Simulation summary

Compound  Space group  System  Theory  Remark  Result
amorphous 2:3:1 indium-gallium-zinc oxide  -  Ga atom (bonded to 5 O at 1.88 to 2.11 Å), pristine, quenched model 1  LAK on r2SCAN geometries  such values missed their lab check; a learned potential made the glass  ⁷¹Ga QCC (C_Q) -9.3 MHz
gas-phase reaction HfF4 → HfF3 + F  -  -  a collision-limit estimate on r2SCAN-D4//PBE0-D3(BJ)  not checked against measurements  upper-limit estimate of log10(k_∞ / s⁻¹) at T = 200 °C -55.4; upper-limit estimate of log10(k_∞ / s⁻¹) at T = 300 °C -42.7; upper-limit estimate of log10(k_∞ / s⁻¹) at T = 400 °C -33.8
interstitial oxygen in amorphous indium gallium zinc oxide (In:Ga:Zn = 3:1:1)  -  at a site where it rests at charge 0 as a peroxide ion, with O bonded to Ga at 1.95 Å, Zn at 2.14 Å, In at 2.30 Å, and O bonded to Zn at 2.09 Å, In at 2.26 Å, In at 2.43 Å  DD-PBE0  a learned potential made the glass; not checked against measurements, and a related check on crystals missed; a single hole may be bound too weakly; one site in one model; includes a lasting rearrangement of the glass  effective U parameter (correlation energy) -0.78 eV
diamond cubic Si  -  Sc interstitial (Sc_i), charge +3, atom: Si with 4 Si at 2.33 to 2.47 Å and 1 Sc at 2.54 Å, 2.5 Å from the defect  PBEsol ΔSCF on r2SCAN geometries  such values missed their lab check; one k-point can split like atoms by about 0.3 eV; the frozen core may make Si's shifts 10 to 20% too large; less sure, as charge may have moved towards the hole  change in silicon 2p binding energy from its perfect-crystal value 1.33 eV
W(NtBu)2(NMe2)2 adsorbed on hydroxylated α-Al2O3(0001), with 15.3 bridging OH per nm²  -  non-dissociative adsorption, θ = 0.73 nm⁻²  r2SCAN+rVV10  -  energy cost of deforming the surface to its adsorbed geometry 0.01 eV; E_def(adsorbate) 0.06 eV; adsorbate-surface interaction energy relative to the deformed fragments -1.12 eV; non-local van der Waals contribution to the adsorption energy -0.76 eV
reaction IrO(cod)* → IrO* + cod* on Ir(111)  -  cod: 1,5-cyclooctadiene  harmonic transition-state theory on optB88-vdW//rev-vdW-DF2  the same calculation in rev-vdW-DF2 missed its lab check on barriers  decadic logarithm of the forward rate coefficient in s⁻¹ at 200 °C -3.8; decadic logarithm of the forward rate coefficient in s⁻¹ at 300 °C -0.6; decadic logarithm of the forward rate coefficient in s⁻¹ at 400 °C 1.7; log10 of the reverse rate coefficient in s⁻¹ per surface site at 300 °C, for unit coverages of the reacting species 0.7
the gas-phase dissociation FNO → NF + O  -  -  ωB97M-V//ωB97X-D3(BJ)  not checked against measurements  bond strength (BDE, 0 K) 5.78 eV
GaAs  F-43m  in hydrostatic tension  RPBE  not checked against measurements  ideal hydrostatic tensile strength (first maximum of the true stress) 8.30 GPa; nominal mean linear strain at the stress peak 14 %
low-k organosilicate glass (SiCOH) with a 1:3 CH3:Si ratio (Si30C10O55H30 supercell)  -  reaction Si-O + H2O → Si-OH + H-O of one molecule with one Si-O bond, after reaction at a typical 1.62 Å bond between the Si under attack (4 O neighbors) and the leaving O (2 Si neighbors, bond angle 132°)  r2SCAN+rVV10  the glass is a bond-switching model  distance between the attacked Si and the leaving O 3.42 Å; d(Si–O) between the attacked atom and the O from the molecule 1.60 Å; distance d(O–H) between the molecule's O and the H being transferred 3.23 Å; d(O_leaving–H_transferred) 0.97 Å
gas-phase dissociative attachment (e + GeF4(OH2) → F + GeF3(OH2)⁻, anion made up of weakly associated fragments)  -  -  B2GP-PLYP-D3(BJ)//ωB97X-D3(BJ)  not checked against measurements  thermochemical onset at 0 K 1.26 eV
opening of the adsorbed cyclo[CCCCHCH] ring into CCHCHCC* on Al-terminated RuAl(100)  -  -  r2SCAN+rVV10//rev-vdW-DF2  the same calculation in rev-vdW-DF2 missed its lab check  activation energy (E_a) relative to the adsorbed reactant state 1.47 eV
gas-phase dissociation CoCp(CO)⁻ → Co(CO) + Cp⁻  -  -  ωB97M-V//ωB97X-D3(BJ)  not checked against measurements; spin-contaminated  fragmentation energy at 0 K 2.86 eV
diamond (C)  -  vacancy (Vac_C), charge +1, spin 1/2, about C2v symmetry, nucleus: C with 3 C at 1.48 to 1.50 Å, with the most spin, mean of 2 alike  DFT-HSE06  -  smallest-magnitude principal component of the carbon-13 HFC tensor 116 MHz; ¹³C hyperfine tensor eigenvalue with the second-largest absolute value 117 MHz; A(¹³C) principal value (largest in magnitude) 277 MHz; part of the ¹³C hyperfine constant a_iso due to core-electron spin polarization -61.3 MHz
amorphous 1:3:6 indium-gallium-zinc oxide  -  Zn atom (bonded to 4 O and 1 H; to 4 O without the defect; 1.77 Å from the defect) at interstitial H (charge -1; as H on metal; nearest metals Ga at 1.7 Å, Zn at 1.8 Å, Ga at 2.2 Å, Ga at 2.6 Å and In at 3.5 Å)  HSE06 on r2SCAN geometries  such values missed their lab check; a learned potential made the glass; usually not the lowest form at this charge  ⁶⁷Zn C_Q 23.5 MHz
Cu2O(100) with 5.6 bridging OH per nm² (a model of copper's native oxide) versus methylated amorphous SiO2 (a model of SiOCH), with 2.8 Si-CH3 and 1.4 OH per nm²  -  initial uptake of bis(ethylcyclopentadienyl)ruthenium after the inhibitor bis(dimethylamino)dimethylsilane (100 Pa; a layer with a one-molecule gap in each cell wherever it stays, which leaves SiOCH with none), precursor at 10 Pa  transition-state theory on optB88-vdW//r2SCAN+rVV10 (no better than guessing on published processes)  r2SCAN+rVV10 missed its lab check on sticking probabilities; first steps on ideal surfaces, not a film's selectivity; one patch of a glass that a learned potential made; the slab may have a lower form; this approach missed its lab check on selectivity; uptake on SiOCH may be too high; uptake on oxidised Cu is rough  log10(rate on oxidised Cu / rate on SiOCH) at 250 °C 7.6; log10(rate on oxidised Cu / rate on SiOCH) at 350 °C 5.6
the reaction HCl* + O* → OH* + Cl* on Si-terminated hexagonal MoSi2(10-11)  -  -  r2SCAN+rVV10//rev-vdW-DF2  not checked against measurements  reaction energy for separately adsorbed reactants and products -1.45 eV
Lu/Nb co-doped tetragonal Hf0.5Zr0.5O2 (P42/nmc) with 12.5% Lu and 12.5% Nb on the cation sites  -  unstressed, disorder represented by a single Hf12Zr12Lu4Nb4O64 quasirandom cell  r2SCAN+rVV10  not checked against measurements  average ion-clamped dielectric constant ε_∞ 4.97
4H-SiC  -  substitutional Cl on the C site complexed with substitutional P on the C site (Cl_C–P_C), 4H polytype, charge -1, C1 symmetry, local vibrational mode: the 2nd highest of 2, in a phonon gap  DFT-r2SCAN  -  fraction of the mode's kinetic energy localized on the defect's P atom 0.45; fraction of the mode's kinetic energy on a Si atom 2.12 Å from the defect's P atom (larger fraction of 2 such atoms) 0.22; kinetic energy fraction of the mode localized on the smaller contributor of the 2 Si neighbors at 2.12 Å from the defect P 0.21; angle between the c axis and the displacement of the defect P atom 88 deg
amorphous 1:1:2 indium-gallium-zinc oxide  -  Ga atom (with a share of the trapped electrons; neighbours O at 1.88, 1.88 and 1.93 Å; nearest metal Ga at 2.68 Å; 1.57 Å from the defect) at an O vacancy (charge 0; the missing O was bonded to 2 Ga and 1 Zn; nearest metals Ga at 1.6 Å, Ga at 1.6 Å, Zn at 2.4 Å, Zn at 3.2 Å and Zn at 3.6 Å)  DFT-r2SCAN  a learned potential made the glass  excess s-electron population in the atomic sphere over that of the same atom in the absence of the defect 0.07
bare Ru(0001) substrate  -  ordered monolayer of the phosphonic acid C12H11O3P (R-PO(OH)2 → RPO3H* + ½ H2, R = biphenyl-4-yl), coverage 4.54 molecules nm⁻², 2 per surface cell  rev-vdW-DF2  -  number of adsorbate–surface bonds averaged over the molecules 3 per molecule; mean O_ads–Ru_surf bond length 2.23 Å
SiBrI2(ads) → SiI2(ads) + Br(ads) on Si-terminated TaSi2(10-12)  -  -  optB88-vdW//rev-vdW-DF2  the same calculation in rev-vdW-DF2 missed its lab check  activation energy (E_a) relative to the adsorbed reactant state 0.25 eV
SiCl4/Mo3Si(110) (Si-terminated)  -  -  rev-vdW-DF2  -  change in zero-point energy upon adsorption 0.02 eV; adsorbate net charge from Bader charge analysis -0.05 e; ΔWF on adsorption, 1.35 nm² per adsorbate -0.20 eV; ω_max of the adsorbate (harmonic) 594 cm^-1
bixbyite In2O3  No. 206  In vacancy defect complexed with the H interstitial (Vac_In–H_i), charge -2, C1 symmetry, local vibrational mode: the highest of 3, mainly a stretch of O-H  DFT-r2SCAN  -  fraction of the mode's kinetic energy localized on the defect's H atom 0.94; squared amplitude of the normalised mass-weighted eigenvector on one O atom at a distance of 0.99 Å from the defect H 0.06; angular deviation from ⟨111⟩ of the motion of the hydrogen atom in the defect 12 deg
amorphous Ga-Zn oxide (Ga:Zn = 1:1)  -  O atom (bonded to 4 Zn; 2.90 Å from the defect) at an O vacancy (charge 0; the missing O was bonded to 1 Ga and 3 Zn; nearest metals Ga at 1.6 Å, Zn at 1.8 Å, Zn at 2.5 Å, Zn at 2.7 Å and Ga at 3.6 Å)  DFT-r2SCAN  not checked against measurements; a learned potential made the glass; with the core hole its sign may differ  initial-state oxygen 1s core-electron binding energy minus its mean value in the film without defects -0.44 eV; initial-state O 1s core-level binding energy shift relative to the same atom in the defect-free structure 0.07 eV
an adlayer of atomic F on Si-terminated C54-TiSi2(111)  -  1.36 nm² cell  optB88-vdW//rev-vdW-DF2  not checked against measurements  adlayer formation energy per adsorbate at 0.7/nm², with gas-phase F2 as the reference state -3.90 eV
gaseous AlMeBr2  -  name: dibromo(methyl)aluminium  ωB97M-V without VV10//ωB97X-D3(BJ)  -  dipole moment 1.92 D
AlN(0001), with NH2 on three in four of the top Al atoms and NH3 on the rest  -  reaction Mo(MeCp)(CO)2(NO) → Mo(MeCp)(CO)(NO)* + CO (Mo(MeCp)(CO)2(NO) = dicarbonyl(methylcyclopentadienyl)(nitrosyl)molybdenum), 1.00 nm² cell, gas at 10 Pa  transition-state theory on r2SCAN+rVV10  this method missed its lab check on sticking probabilities; the polar slab has an unscreened field  Arrhenius activation energy at 250 °C, relative to the adsorbed state 1.69 eV; log10 of the prefactor of the reaction from the adsorbed state in s⁻¹ at 250 °C 12.8; log10 of the rate constant from the adsorbed state in s⁻¹ at 250 °C -3.5; log10(k_rev/s⁻¹) at 250 °C 6.4; log10 γ (γ = reaction probability per collision) at 250 °C -15.5
a-SiO2 with a surface OH coverage of 4.1 per nm²  -  reaction O-H* + SnCl4 → O-SnCl3* + HCl, supercell area of 1.45 nm²  ωB97M-V//r2SCAN+rVV10 with a CCSD(T) cluster correction  not checked against measurements; one patch of a glass that a learned potential made; the slab has a lower form  ΔE_rxn (separated reactants → adsorbed products) -0.07 eV; reaction energy from the separated reactants to the separated products 0.20 eV; desorption energy E_des of the gas-phase product 0.26 eV
hydroxylated m-ZrO2(-111) slab carrying 4.5 bridging OH per nm²  -  reaction [C6H6N]* + Ru(tmm)(CO)3 → [C6H6N]Ru(tmm)(CO)2* + CO (Ru(tmm)(CO)3 = tricarbonyl(trimethylenemethane)ruthenium) at a full inhibitor layer of aniline (bound by aniline + OH* → C6H6N* + H2O; 2.3 per nm²), supercell area of 1.33 nm²  HSE06-D3(BJ)//r2SCAN+rVV10  not checked against measurements  ΔE_rxn (separated reactants → adsorbed products) 0.51 eV
gaseous BCl(NMe2)2  -  name: chlorobis(dimethylamino)borane  ωB97M-V//ωB97X-D3(BJ)  not checked against measurements  adiabatic ionization potential 7.97 eV
clean tungsten (110) surface  -  reaction AlMe3 → C3H8Al* + H* (by C-H scission; AlMe3 = trimethylaluminium) at a full inhibitor layer of acetic acid (bound by AcOH → C2H3O2* + ½ H2; 7.4 per nm²), supercell area of 1.48 nm²  r2SCAN+rVV10  the inhibitors move aside, over an unknown barrier  reacting C–H bond distance at the saddle point 1.74 Å; reacting H–W bond distance at the saddle point 1.82 Å; reacting C–W bond distance at the saddle point 2.25 Å
gas-phase dissociative ionization e⁻ + PhNMe2 → C7H8N⁺ (SMILES C[N]c1ccccc1) + CH3 + 2 e⁻  -  parent molecule: N,N-dimethylaniline  ωB97M-V//ωB97X-D3(BJ)  -  thermochemical onset at 0 K 10.59 eV